Simulation summary

[PBE] Al4PAs2Sb (R3m), (11-20) surface, 8.2 Å film: calculated E_g = 0.96 eV
[HSE06] MgRuO3 (R3c): calculated E_g = 0.00 eV
[SevenNet-l3i5 (machine-learned potential)] Gd8O8Se3S (P-3m1): θ_D from the mean sound velocity = 323.1 K
[rev-vdW-DF2] ScGe2SbTe5 (P3m1): unit cell dimension a = 4.215 Å, unit cell dimension c = 17.05 Å
[PBEsol] Hf2ZrC3 (P-3m1), (10-10) surface, 5.7 Å film: E_surf = 4.12 J/m2
[TPSS] Ti3Cr2N5 (C2/m): magnetization M = 0.37 μB per atom
[r2SCAN+SOC] Au5CuSn6 (C2/m), cadmium dopant on a gold site (site 1 of 3), 1 in 15: average DOS within approximately ±0.4 eV of the Fermi level = 0.365 states/eV per atom
[r2SCAN+rVV10] ScAlN2 (P-3m1), titanium dopant on a scandium site (site 1 of 2), 1 in 12 (remark: doubtful): M_tot per cell = 0.279 Bohr magnetons, maximum site-projected spin moment = 0.067 Bohr magnetons
[PBEsol] SnSi7C4Ge4 (P3m1), gallium dopant on a silicon site (site 4 of 7), 4.76% Ga: average DOS within approximately ±0.4 eV of the Fermi level = 0.123 states/eV per atom
[r²SCAN] wurtzite SiC (10-10) surface, 5.3 Å film, hydrogen-capped: calculated E_g = 3.83 eV [measured: bulk SiC (2H, P63mc): band gap = 3.2 eV]
[MACE-MPA-0 (machine-learned potential)] CsRb5Au2Ge8 (Pmm2): transverse elastic wave velocity in the polycrystal = 1.386 km/s, θ_D from the mean sound velocity = 141.2 K
[MS2] VNbMo2O10 (P4mm), neutral O vacancy (next to 1 V), 28-atom cell: M_tot per cell = 2.402 Bohr magnetons, maximum site-projected spin moment = 1.702 Bohr magnetons
[PBE+D3(BJ)] TiSSe (P3m1), freestanding sheet, 2 layers: mean nearest-neighbour distance = 2.454 Å, height difference Δz between the highest and lowest atoms = 8.783 Å, average layer spacing d_avg = 5.784 Å
[PBEsol] Fe3Si (1 1 0) surface (Fm-3m), 7.8 Å film: average DOS within approximately ±0.2 eV of the Fermi level = 0.880 states/eV per atom, spin polarisation of the electronic states near the Fermi level = -30.75 %, maximum site-projected spin moment = 2.570 Bohr magnetons
[PBEsol] Cd2SeTe (11-20) surface (R3m), 8.9 Å film: calculated lowest direct band-gap energy E_dir = 1.332 eV
[PET-OMAD-S (machine-learned potential)] W2MoSi6 (Immm): incompressibility = 210 GPa